Simulation summary

formula; space group; theory; remark; Fermi-level limit for hole doping measured upward from the top of the valence band [eV]; n-type doping limit below the CBM [eV]
half-Heusler CoSnTa; -; r²SCAN with HSE06 band edges; -; 0.28; -0.34
MoO₁₂Y₆; R-3; r²SCAN with HSE06 band edges; only lower bounds; 1.59; 0.28